Computed values

Mn6OsPtN2 [P4/mmm, #123] by PET-OMat-S (machine-learned potential) => lowest Γ-point phonon frequency excluding acoustic modes (imaginary reported as negative) 74.30 cm^-1
RhCo3 [Cmmm, #65] by DFT (PBE) => lowest Γ-point phonon frequency excluding acoustic modes (imaginary reported as negative) 81.56 cm^-1
C, two-dimensional structure, +2% uniaxial strain in its plane, at right angles to a shortest lattice vector by DFT (PBE) => lowest Γ-point phonon frequency excluding acoustic modes (imaginary reported as negative) 870.7 cm^-1
WTe2, sheet by PET-MAD-S 1.6+D3(BJ) (machine-learned potential) => lowest Γ-point phonon frequency excluding acoustic modes (imaginary reported as negative) 110.8 cm^-1
Mg2SiMoO7 [Cm, #8] by MACE-MPA-0 (machine-learned potential) => lowest Γ-point phonon frequency excluding acoustic modes (imaginary reported as negative) 112.5 cm^-1
MgCd2O3 [P-3m1, #164], +2% biaxial strain in the (0001) plane, other dimensions held by MACE-MPA-0 (machine-learned potential) => lowest Γ-point phonon frequency excluding acoustic modes (imaginary reported as negative) 81.49 cm^-1
Zr3Ge3N8 [R-3m, #166] by DFT (PBEsol) => lowest Γ-point phonon frequency excluding acoustic modes (imaginary reported as negative) 91.56 cm^-1, average ε_∞ 9.384, directionally averaged long-wavelength refractive index 3.063
FeCoAgPb [F-43m, #216] by PET-OMat-S (machine-learned potential) => lowest Γ-point phonon frequency excluding acoustic modes (imaginary reported as negative) 74.54 cm^-1
auricupride (Cu3Au) by PET-OMat-S (machine-learned potential) => lowest Γ-point phonon frequency excluding acoustic modes (imaginary reported as negative) 114.9 cm^-1
HfVO4 [P21] by PET-OMat-S (machine-learned potential) => lowest Γ-point phonon frequency excluding acoustic modes (imaginary reported as negative) 27.92 cm^-1
orthorhombic RuB2, -2.4% uniaxial strain along [100], other dimensions held by PET-MAD-S 1.6 (machine-learned potential) => lowest Γ-point phonon frequency excluding acoustic modes (imaginary reported as negative) 139.5 cm^-1
Hf2TiO6 [Immm, #71] by DFT (r2SCAN) => lowest Γ-point phonon frequency excluding acoustic modes (imaginary reported as negative) -173.1 cm^-1